According to transition-state theory on HSE06-D3(BJ)//r2SCAN+rVV10, the reaction BuSH → SBu* + H* (by S-H scission, opening one of the surface's Si-O bonds; BuSH = butanethiol) on SiO2(101) in the α-cristobalite phase functionalized with Si-H groups at 4.9 nm⁻² (lateral cell area 1.63 nm², under 10 Pa of gas) (remark: r2SCAN+rVV10 missed its lab check on sticking probabilities; with estimated vibrations) has a log10(k/s⁻¹) from the adsorbed state at 250 °C of -5.2.

At the transition-state theory on rev-vdW-DF2//r2SCAN+rVV10 level, the reaction O-H* + Ru(tmm)(CO)3 → O-Ru(CO)3(tmm·H)* (Ru(tmm)(CO)3 = tricarbonyl(trimethylenemethane)ruthenium) at a full inhibitor layer of butylphosphonic acid (bound by BuPO3H2 + OH* → PC4H10O3* + H2O; 5.4 per nm²) on a-Al2O3 with an OH site density of 7.2 sites/nm² (lateral cell area 1.11 nm², under 10 Pa of gas) (remark: not checked against measurements; a structure isn't fully relaxed; from a constrained structure, not a true saddle; one patch of a glass that a learned potential made; the reference layer relaxed to a lower form; the slab has a lower form; with estimated vibrations) shows a log10(k/s⁻¹) from the adsorbed state at 250 °C of -120.9.

At the transition-state theory on HSE06-D3(BJ)//r2SCAN+rVV10 level, the reaction MoOF4 → MoOF3* + F* (opening one of the surface's Si-N bonds) on amorphous Si3N4 surface with 4.3 NH2 nm⁻² and 4.3 NH nm⁻² (lateral cell area 1.16 nm², under 10 Pa of gas) (remark: r2SCAN+rVV10 missed its lab check on sticking probabilities; an electron probably moves on adsorption; its edge-sharing tetrahedra may be unusually reactive; one patch of a glass that a learned potential made; the slab has a lower form) shows a log10(k/s⁻¹) from the adsorbed state at 250 °C of 5.2.

At the transition-state theory on rev-vdW-DF2//r2SCAN+rVV10 level, the reaction HfCp(NMe2)3 → C11H22HfN3* + H* (by C-H scission; HfCp(NMe2)3 = (cyclopentadienyl)tris(dimethylamido)hafnium) at a full inhibitor layer of butylphosphonic acid (bound by BuPO3H2 → PC4H10O3* + ½ H2; 5.7 per nm²) on clean ruthenium (0001) surface (lateral cell area 1.57 nm², under 10 Pa of gas) (remark: not checked against measurements; a surface atom is drawn up, over an unknown barrier; from a constrained structure, not a true saddle; the reference layer relaxed to a lower form; with estimated vibrations) shows a log10(k/s⁻¹) from the adsorbed state at 250 °C of -73.9.

At the transition-state theory on rev-vdW-DF2//r2SCAN+rVV10 level, the reaction O-H* + Ru(tmm)(CO)3 → O-Ru(CO)3(tmm·H)* (Ru(tmm)(CO)3 = tricarbonyl(trimethylenemethane)ruthenium) at a full inhibitor layer of bis(dimethylamino)dimethylsilane (bound by SiMe2(NMe2)2 + H* → SiC4H12N* + C2H7N; 1.7 per nm²) on amorphous HfO2 with 6.7 OH per nm² (1.19 nm² cell, gas at 10 Pa) (remark: not checked against measurements; one patch of a glass that a learned potential made; with estimated vibrations) shows a log10(k/s⁻¹) from the adsorbed state at 250 °C of -8.6.

According to transition-state theory on rev-vdW-DF2//r2SCAN+rVV10, the reaction Mo(NtBu)2(NMe2)2 → Mo(NtBu)2(NMe2)* + NMe2* (Mo(NtBu)2(NMe2)2 = bis(tert-butylimido)bis(dimethylamido)molybdenum) on amorphous TiO2 with 4.1 OH per nm² (1.46 nm² cell, gas at 10 Pa) (remark: this method missed its lab check on sticking probabilities; a higher saddle may lie on the way; a lower path may exist; one patch of a glass that a learned potential made; the saddle covers only part of the step; the saddle may be that of another motion; with estimated vibrations) has a log10(k/s⁻¹) from the adsorbed state at 250 °C of 12.0.

At the transition-state theory on optB88-vdW//r2SCAN+rVV10 level, the reaction HfCp(NMe2)3 → Hf(C5H5)(NMe2)2* + NMe2* (HfCp(NMe2)3 = (cyclopentadienyl)tris(dimethylamido)hafnium) at a full inhibitor layer of trichloro(propyl)silane (bound by Si(nPr)Cl3 → SiC3H7Cl2* + Cl*; 2.0 per nm²) on clean copper (111) surface (lateral cell area 1.48 nm², under 10 Pa of gas) (remark: not checked against measurements; an unconfirmed saddle; the inhibitors move aside, over an unknown barrier; with estimated vibrations) shows a log10(k/s⁻¹) from the adsorbed state at 250 °C of -4.5.

According to transition-state theory on optB88-vdW//r2SCAN+rVV10, the reaction MoO2Cl2 → MoO2Cl* + Cl* at a full inhibitor layer of acetylacetone (enol) (bound by Hacac → C5H7O2* + ½ H2; 2.7 per nm²) on bare W(110) (1.48 nm² cell, gas at 10 Pa) (remark: not checked against measurements; from a constrained structure, not a true saddle; the top may be a constrained point on the way into the layer; with estimated vibrations) has a log10(k/s⁻¹) from the adsorbed state at 400 °C of 5.3.